formula  space group  system  theory  remark  result
AlAgGeS₄  I4̄, #82  +2% strain applied along the [001] axis  r²SCAN  doubtful  CBM effective mass 1.08 m₀
ordered Ba₀.₅Sr₀.₅ZrO₃  Imm2, #44  -1% strain applied along the [100] axis  PBE0@PBE  -  computed lowest direct bandgap 6.146 eV